Ta2Co3Si in P63/mmc by r²SCAN → electronic DOS in a window of about ±0.4 eV centered on the Fermi energy 0.925 states/eV per atom, polycrystalline shear modulus in the Voigt-Reuss-Hill approximation 138.9 GPa, modulus of elasticity (Hill average) 355.2 GPa, stiffness matrix element C11 488.8 GPa, stiffness matrix element C12 147.2 GPa, stiffness matrix element C13 161.4 GPa
orthorhombic HfNb2Pd15Si3 in Cmmm, No. 65, [010] axis strained uniaxially by +1.6% by HSE06 → electronic DOS in a window of about ±0.4 eV centered on the Fermi energy 0.459 states/eV per atom
orthorhombic Al6Co5Pt in Cmmm, No. 65 by GGA-PBEsol → electronic DOS in a window of about ±0.4 eV centered on the Fermi energy 0.503 states/eV per atom, spin polarisation of the electronic states near the Fermi level 21.01 %, maximum spin magnetic moment on a single atom 0.329 μB
orthorhombic MoNbS8Ti2 in Pmm2, No. 25 by r²SCAN+rVV10 → electronic DOS in a window of about ±0.4 eV centered on the Fermi energy 0.375 states/eV per atom
triclinic AlBi2In3P2 in P1, No. 1 by GGA-PBEsol → electronic DOS in a window of about ±0.4 eV centered on the Fermi energy 0.115 states/eV per atom
monoclinic MnN2Se2 in C2/m, No. 12, ferromagnetic alignment by PBEsol+SOC → electronic DOS in a window of about ±0.4 eV centered on the Fermi energy 0.270 states/eV per atom, maximum spin magnetic moment on a single atom 2.759 μB, largest magnitude of the atomic orbital moment μL 0.034 μB
trigonal Nb2SSeTe2 in P3m1, No. 156 by HSE06 → electronic DOS in a window of about ±0.4 eV centered on the Fermi energy 0.647 states/eV per atom
rhombohedral NiO2Zn in R3m, No. 160, uudd state by WC → electronic DOS in a window of about ±0.4 eV centered on the Fermi energy 0.718 states/eV per atom, maximum spin magnetic moment on a single atom 1.272 μB, energy relative to the FM-initialized state 109.8 meV per Ni atom
trigonal Ge13PbSi2 in P3m1, No. 156 by AM05 → electronic DOS in a window of about ±0.4 eV centered on the Fermi energy 0.100 states/eV per atom
full-Heusler AlCo2Mn by WC (remark: doubtful: the average over energy may be far from the value at the Fermi level itself, and can even change the other way) → electronic DOS in a window of about ±0.4 eV centered on the Fermi energy 0.758 states/eV per atom
orthorhombic CrNi2Rh in F222, No. 22, (001) biaxial strain, ε = -2.4% by r²SCAN → electronic DOS in a window of about ±0.4 eV centered on the Fermi energy 1.106 states/eV per atom, maximum spin magnetic moment on a single atom 2.639 μB, mean in-plane stress σ∥ (positive = tensile) -8.161 GPa
orthorhombic CdS3Sn2 in Cmmm, No. 65, ordered, space group Amm2 by GGA-PBEsol → electronic DOS in a window of about ±0.4 eV centered on the Fermi energy 0.152 states/eV per atom, ΔE vs. I4/mmm order 6.150 meV/atom
trigonal Mo3S2Te6Ti in P3m1, No. 156, 1.5 GPa by MVS → electronic DOS in a window of about ±0.4 eV centered on the Fermi energy 0.248 states/eV per atom
orthorhombic HgSb4Sn2Zn in Aem2, No. 39 by HSE06 → electronic DOS in a window of about ±0.4 eV centered on the Fermi energy 0.063 states/eV per atom
trigonal S7TaTeW3 in P3m1, No. 156 by LDA → electronic DOS in a window of about ±0.4 eV centered on the Fermi energy 0.203 states/eV per atom
tetragonal GaIn2PtZr4 in P4mm, No. 99 by r²SCAN → electronic DOS in a window of about ±0.4 eV centered on the Fermi energy 0.679 states/eV per atom, ΔE vs. I4/mmm order -15.57 meV/atom